Simulation summary

According to DFT-PBE, CdInAlO4 (space group R3m, No. 160) has a bulk modulus K of 151 GPa.
At the DFT-r2SCAN level, a neutral Sb vacancy in Ti3W3Sb2 (space group R32) (32-atom cell) shows an electronic density of states near the Fermi level (within about 0.4 eV) of 0.695 states/eV per atom.
According to DFT-PBE, a (110)-oriented surface of C11b HfPd2 (7.3 Å film) has a surface energy γ of 1.46 J/m^2.
According to DFT-PBE, a (110)-oriented surface of bcc indium metal (10.7 Å film) has a mean nearest-neighbour distance of 3.231 Å, a slab thickness d between the centres of the outermost atoms of 7.885 Å and a closest atom–atom distance of 3.197 Å.
According to DFT (LDA), Bi substituting for Nb (site 1 of 2) in ZrTaNb2N4 (space group P3m1) (under -2.4% of biaxial strain in the (0001) plane, 1 in 8) has an a-axis lattice constant of 2.909 Å, a mean distance between the dopant and its 6 nearest neighbours of 2.365 Å and a ΔV_atom/V_atom of 1.636 %.
At the DFT (LDA) level, a (001)-oriented surface of B1 calcia (14.5 Å film) shows a computed lowest direct bandgap of 3.363 eV. Experimentally, bulk CaO (NaCl type, Fm-3m) has a smallest direct gap of 6.88 eV (single crystal, 2 K, direct gap at X point).
At the rev-vdW-DF2 level, a neutral vacancy on the molybdenum sublattice (site 1 of 3) in ordered MoSe0.5Te1.5 (space group P-6m2, No. 187) (36-atom cell) shows a mean outward relaxation of the nearest neighbours around the defect of -0.091 Å and a largest displacement magnitude among host-lattice atoms of 0.107 Å.
According to MEAM (force field), a (111)-oriented surface of Cu3Pt (space group Pm-3m, No. 221) (10.6 Å film) has a surface energy γ of 1.38 J/m^2.